Calculated properties

Task: estimate the LDA result for Al1 Ca2 O6 Ta1 in I4/m (-1% [100] uniaxial strain).
Answer: energy relative to the unstrained structure 0.990 meV per atom and uniaxial stress (+ tensile, − compressive) -2.694 GPa

Q: What does PET-OMat-S (machine-learned potential) give for Co1 Cu4 Ir1 Mo1 W1 in Amm2 (+0.5% biaxial strain parallel to (001))?
A: The energy relative to the unstrained structure is 0.603 meV per atom and the mean in-plane stress (negative in compression) is 1.369 GPa.

Task: estimate the SevenNet-l3i5 (machine-learned potential) result for Ba2 Mo1 O6 Zr1 in Fm3̄m ([111] axis strained by -3.6%, remaining dimensions unchanged).
Answer: energy relative to the unstrained structure 13.85 meV per atom and uniaxial stress (+ tensile, − compressive) -8.543 GPa

Q: What does PET-OMat-S (machine-learned potential) give for Mo2 Si6 W1 in C222 (+0.5% biaxial strain parallel to (010))?
A: The energy relative to the unstrained structure is 0.908 meV per atom and the mean in-plane stress (negative in compression) is 2.174 GPa.

Q: What does PBEsol give for O4 Ru1 Ti1 in Pmn2₁ ([001] axis strained by -2.25%, remaining dimensions unchanged)?
A: The energy relative to the unstrained structure is 5.223 meV per atom and the uniaxial stress (+ tensile, − compressive) is -6.772 GPa.

Q: What does Stillinger-Weber (force field) give for a sheet of MoW3S2Se6 (+2% biaxial strain in its plane)?
A: The energy relative to the unstrained structure is 10.86 meV per atom and the average in-plane stress (tensile positive) is 2.724 N/m.

Task: estimate the PBEsol result for 14H-carborundum in P3m1 (-1.6% [112̄0] uniaxial strain).
Answer: energy relative to the unstrained structure 3.974 meV per atom and uniaxial stress (+ tensile, − compressive) -7.715 GPa

Q: What does SevenNet-l3i5 (machine-learned potential) give for WMoO6 in Pmm2 (+0.75% uniaxial strain along [001])?
A: The energy relative to the unstrained structure is 0.342 meV per atom and the uniaxial stress (+ tensile, − compressive) is 0.966 GPa.